third intermediate in the aqueous cleavage of the Si-O bond of SiF3-OSiH3 (a cluster model of SiO2) by water (helped by H2PO4⁻), 3 further explicit waters, etchant at 1 mol/L, associative path; at this point: adduct
functional: ωB97M-V/SMD//B3LYP-D4
bond order (Wiberg) of the Si–O linkage to the departing fragment: 0.40
IAO atomic charge at the Si centre: 2.02 e
q_IAO(leaving O): -0.87 e

Sr3Al2Ge2 (space group Immm), r2SCAN structure, axes a < b < c
functional: LAK + Boltzmann transport with a constant mean free path
remark: the same calculation in r2SCAN missed its lab check; so anisotropic that a polycrystal's value can lie far from the mean
initial slope dρ_H/dB of the ordinary Hall resistivity for B ∥ a at 295 K (negative if electron-like): -0.151 ×10⁻¹⁰ m³/C
weak-field ordinary Hall coefficient at 295 K with the magnetic field along the b axis: 0.939 ×10⁻¹⁰ m³/C
low-field ordinary Hall coefficient RH at 295 K for B ∥ c: 3.06 ×10⁻¹⁰ m³/C
ordinary RH at 295 K (low-field limit, directional average, negative if electron-like): 1.28 ×10⁻¹⁰ m³/C

amorphous form of InGaZnO4, O atom (bonded to 1 In, 1 Ga and 1 Zn at 1.93 to 2.06 Å), defect-free quenched configuration #6
functional: r²SCAN with semicore states
remark: such values missed their lab check; a learned potential made the glass
nuclear quadrupole coupling constant C_Q of ¹⁷O: 4.66 MHz

aqueous-phase conversion of [SnCl(H2O)5]³⁺ to [SnCl2(H2O)4]²⁺ by coordination of Cl⁻ and loss of H2O
functional: ωB97M-V/SMD//B3LYP-D4 with 12 explicit outer waters
remark: this method missed its lab check; the method's mean absolute error on like measurements is 1.8 log units
binding constant expressed as log10 K at 25 °C: 4.4
standard Gibbs free energy change for the reaction at 25 °C: -25.1 kJ mol⁻¹

single In atom on free-standing graphene with a C monovacancy whose 3 edge atoms are substituted by N
functional: r²SCAN+rVV10
remark: this method missed its lab check
E_sheet + E_free atom − E_sheet+atom at the most stable site: 3.96 eV
transition-state energy relative to the isolated atom, for passage through the sheet: 1.17 eV
formation energy at the most stable site, referenced to bulk In: -1.32 eV
transition-state energy of through-layer migration, bulk indium as reference: 3.81 eV
energy at the global minimum site vs. adatom on the pristine sheet: -3.02 eV
ΔETS for passing through the sheet (ref. adatom on pristine sheet): 2.11 eV

SiHCH3/TiSi(210) adsorption system (Si-terminated surface, crystal axes chosen so that b < c < a)
functional: RPBE//rev-vdW-DF2
remark: the same calculation in rev-vdW-DF2 missed its lab check
formation energy taking CH4(g), SiH4(g) and H2(g) as reference states: 0.16 eV

aqueous Si-O scission with HF as the etching species (Si(OH)2F-OSiH3 cluster for SiO2), no further explicit waters, etchant at 1 mol/L, associative path
functional: ωB97M-V/SMD//B3LYP-D4
remark: this method missed its lab check; the change with temperature is unreliable
free energy of activation ΔG_act (80 °C, max. rise from reactants or any prior minimum): 101.4 kJ mol⁻¹
base-10 logarithm of the per-bond Eyring rate in s⁻¹ at 80 °C and an etchant concentration of 1 mol L⁻¹: -2.1

amorphous In-Ga-Zn oxide (In:Ga:Zn = 4:2:3), O atom (bonded to 2 In, 1 Ga and 1 Zn; 2.77 Å from the defect) at an O vacancy holding one H (charge -1; as H on metal; the missing O was bonded to 1 In, 1 Ga and 2 Zn; nearest metals Zn at 1.6 Å, In at 2.0 Å, In at 2.2 Å, Zn at 2.3 Å and Ga at 3.0 Å)
functional: DFT-r2SCAN
remark: such values missed their lab check; a learned potential made the glass; it may ionize in a larger cell; metals trap two of the electrons, and in HSE06 such forms are almost never as stable as charge +1
nuclear quadrupole coupling constant C_Q of ¹⁷O: 1.90 MHz
quadrupolar asymmetry parameter ηQ: 0.63

reaction of adsorbed cyclo[C(C)CHCHCHCH] with adsorbed O to adsorbed cyclo[C(C)CCHCHCH] and OH on Rh(211)
functional: non-spin-polarized r²SCAN+rVV10//rev-vdW-DF2
remark: the same calculation in rev-vdW-DF2 missed its lab check; these minima needn't be the lowest
activation barrier of the forward step, referenced to the local minimum just before the saddle point: 1.060 eV
ETS − E(local minimum just after the TS): 0.538 eV

gas-phase dissociative ionization e⁻ + SiHMe(OEt) → SiH(OEt) + CH3⁺ + 2 e⁻
functional: r²SCAN-D4//ωB97X-D3(BJ)
remark: not checked against measurements
thermodynamic threshold (T = 0 K): 12.52 eV

indium-doped Al0.83Sc0.17N, hexagonal BN-like polymorph with planarity enforced, 12.5% cation-site doping, zero pressure, one Al34Sc8In6N48 SQS
functional: r²SCAN+rVV10
effective coordination number of nitrogen: 4.4
average bond length of N: 2.003 Å

gas-phase EI fragmentation C4F10 + e⁻ → [C2F5]⁺ + C2F5 + 2e⁻, parent molecule: decafluorobutane
functional: ωB97M-V//ωB97X-D3(BJ)
thermodynamic threshold (T = 0 K): 12.91 eV

orthorhombic rhodium monosilicide (space group Pnma), free-standing [010] nanowire (d = 0.75 nm), periodic Rh5Si5 cell of 10 atoms, current parallel to the wire, at 300 K
functional: PBEsol + non-self-consistent spin-orbit coupling on rescaled r²SCAN geometries
remark: not checked against measurements; functionals differ widely on its moments; its moments gain little, and may vanish with more k-points
ballistic conductance G with a rigid -0.2 eV shift of the Fermi level: 3.03 G₀
ballistic conductance G with a rigid -0.1 eV shift of the Fermi level: 3.20 G₀
ballistic conductance G with a rigid +0.1 eV shift of the Fermi level: 4.05 G₀
ballistic conductance G with a rigid +0.2 eV shift of the Fermi level: 3.70 G₀

gaseous InMe2(OSiMe3), name: dimethyl(trimethylsiloxo)indium
functional: ωB97M-V//ωB97X-D3(BJ)
C 2p component of the MO emptied upon vertical ionization: 44 %
O 2p component of the MO emptied upon vertical ionization: 42 %
r_rms of the orbital vacated on vertical ionisation: 2.3 Å

(0001) slab in vacuum with 3 cation layers cleaved from bulk wurtzite AlN (space group P6_3mc), 3 H⁺ on the negative surface balanced by as many OH⁻ on the positive surface, adsorbed in a 33 Å² (2×2) cell
functional: r²SCAN+rVV10
remark: not checked against measurements
eff. coordination no., cation layer 1 from the positive-polarization side: 4.4
eff. coordination no., cation layer 2 from the positive-polarization side: 4.0
eff. coordination no., cation layer 3 from the positive-polarization side: 3.9

gaseous triplet CuH(NH2)Cl
functional: ωB97X-D3(BJ)
remark: a species has a lower, rearranged form; a species is a high-lying triplet, not what would really form
μ_tot: 5.74 D